Compound & Symmetry & System & Functional & Work function [eV] \\
\hline
Ti₆CN₂(210) slab & P4₂/mnm, No. 136 & - & r²SCAN & 3.86 \\
Zr3Si & P42/n & (101) surface & r²SCAN & 3.50 \\
Al₂Hf₃(112) slab & P4₂/mnm, No. 136 & - & r²SCAN & 4.16 \\
Mg2PtGa & P63/mmc & (0001) surface & r²SCAN & 3.03 \\
Pt₂NiNdSi(110) slab & P4mm, No. 99 & NM calculation & r²SCAN & 3.91 \\
Ga₁₀NiY₃(103) slab & Pmmm, No. 47 & NM calculation & r²SCAN & 3.92 \\
Sn₃In₃La₂(011) slab & Pmmm, No. 47 & - & r²SCAN & 3.73 \\
dinickel boride(001) slab & Pnma, No. 62 & NM calculation & r²SCAN & 4.88 \\
HfAsTe(010) slab & Immm, No. 71 & - & r²SCAN & 4.93 \\
Al₂V₅C₃(011̄2) slab & R3̄m, No. 166 & - & r²SCAN & 4.28 \\
Cu₄Ba₃As₄(601) slab & C2/m, No. 12 & - & r²SCAN & 3.20 \\
In₂AuCa(041) slab & Cmcm, No. 63 & - & r²SCAN & 3.67 \\
AlMgSi(001) slab & Pnma, No. 62 & - & r²SCAN & 3.77 \\
Al₃Zr₅C(101̄0) slab & P6₃/mcm, No. 193 & - & r²SCAN & 4.59 \\
AcIr2In2 & I4/mmm & (101) surface & r2SCAN+rVV10 & 3.25 \\
V₂B(111) slab & I4/m, No. 87 & - & r²SCAN & 3.92 \\
TbB₂C₂(101) slab & P4/mbm, No. 127 & - & r²SCAN & 2.76 \\
AlFe₃Er₂(213̄1) slab & R3̄m, No. 166 & - & r²SCAN & 3.33 \\
Sn₂Cd₁₅Sr₂(011̄2) slab & R3̄m, No. 166 & - & r²SCAN & 3.75 \\
Hf₆ON(0001) slab & R3̄, No. 148 & - & r²SCAN & 4.28 \\
FeMgGe(001) slab & P4/nmm, No. 129 & - & r2SCAN+rVV10 & 3.88 \\
In₄NiCa(112) slab & Cmcm, No. 63 & NM calculation & r2SCAN+rVV10 & 3.99 \\
Zr₄N(041) slab & Cmce, No. 64 & - & r²SCAN & 3.81 \\
Cu₂Ni₅Nb(112) slab & I4/mmm, No. 139 & NM calculation & r²SCAN & 4.62 \\
GaCuMn(0001) slab & P6₃/mmc, No. 194 & - & r²SCAN & 3.74 \\
Fe2NiB & I-4 & (130) surface & r²SCAN & 4.28 \\
Zr2CuSi4 & Cmcm & (010) surface & r²SCAN & 4.10 \\
AcHg6 & P4/mmm & (113) surface & r²SCAN & 3.52 \\
ZrSc₃N₃(312̄) slab & C2/m, No. 12 & - & r²SCAN & 2.55 \\
BaRh2Ga2 & Fddd & (110) surface & r²SCAN & 3.41 \\
Cu₃Li₂(010) slab & P1̄, No. 2 & - & r²SCAN & 2.97 \\
Nb₆Si₅(170) slab & Ibam, No. 72 & - & r²SCAN & 4.23 \\